Task: estimate the SCAN result for N₄UW [No. 123].
Answer: N(E) within ~0.4 eV of EF 0.324 states/eV per atom

Q: What does r2SCAN+rVV10 give for Al₂Pd₅Y [No. 69] (remark: doubtful)?
A: The N(E) within ~0.4 eV of EF is 0.249 states/eV per atom.

Q: What does rev-vdW-DF2 give for the (110) surface of La2IrPd [Fm-3m] (7.6 Å film)?
A: The calculated band gap Eg is 0.00 eV.

Task: estimate the GGA-PBEsol result for CdAl4Sb4S [R3m] (remark: doubtful: it relaxed to a cell whose proportions differ from the given one's by over 8%).
Answer: volume 28.4 Å3/atom

Task: estimate the vdW-DF2 result for a neutral H interstitial in Y10Ga3Sb3 [P-62m] (32-atom cell).
Answer: N(E) within ~0.4 eV of EF 0.767 states/eV per atom

Q: What does rev-vdW-DF2 give for V substituting for W (next to 4 Ti and 10 W) in Ti2W7 [P-3m1] (1 in 28) (remark: doubtful: it includes the strain energy of another functional's geometry)?
A: The ΔE_sub is 0.25 eV.

Q: What does r2SCAN+SOC give for a (101̄0)-oriented surface of Al₃RuSc₂ [No. 194] (4.6 Å thick film)?
A: The work function φ is 3.53 eV.

Task: estimate the r²SCAN result for a Si dopant on a N site (Si(N)) (site 2 of 4) in In₃N₂P [No. 1] (substituted fraction x = 1/16) (remark: doubtful).
Answer: ΔE_sub 1.64 eV

Task: estimate the r2SCAN+D3(BJ)-ATM result for a La dopant on a Ca site (La(Ca)) in As₄CaY₂Zr [No. 10] (substituted fraction x = 1/4).
Answer: N(E) within ~0.4 eV of EF 0.144 states/eV per atom

Q: What does MACE-MPA-0 (machine-learned potential) give for Pb₃SeSn₂Te₄ [No. 44]?
A: The heat of formation is -0.40 eV per atom.

Q: What does r²SCAN give for a (001)-oriented surface of Li₂O [No. 62] (11.7 Å thick film)?
A: The VBM depth below vacuum is 3.97 eV.

Q: What does HSE12 give for Mg₄NiZn [No. 69]?
A: The N(E) within ~0.4 eV of EF is 0.302 states/eV per atom.